AlSbF$_{6}$ [C2/m] | DFT (PBEsol) | mean distance from the Al site to its 6 nearest neighbours: 1.818 Å
aluminum orthovanadate [P2/c] | DFT (PBEsol) | mean distance from the Al site to its 6 nearest neighbours: 1.911 Å
Al$_{4}$Se$_{3}$S$_{2}$ [C2/m] | r2SCAN meta-GGA | mean distance from the Al site to its 6 nearest neighbours: 2.585 Å
AlCdF$_{6}$ [R$\bar{3}$m], constrained to the CdTlF$_{6}$ lattice | r2SCAN meta-GGA | mean distance from the Al site to its 6 nearest neighbours: 1.809 Å
InScAlN$_{3}$ [P2/m] | HSE06 hybrid DFT | mean distance from the Al site to its 6 nearest neighbours: 2.151 Å
Hf$_{2}$Al$_{2}$O$_{7}$ [C2/m] | HSE06 hybrid DFT | mean distance from the Al site to its 6 nearest neighbours: 2.112 Å
AlScIn2N4 [C2/m] | r2SCAN meta-GGA | mean distance from the Al site to its 6 nearest neighbours: 2.138 Å
AlSc$_{2}$N$_{3}$ [P2$_{1}$/m] | r2SCAN meta-GGA | mean distance from the Al site to its 6 nearest neighbours: 2.118 Å
HfAl$_{2}$O$_{5}$ [C2/c] | r2SCAN meta-GGA | mean distance from the Al site to its 6 nearest neighbours: 1.941 Å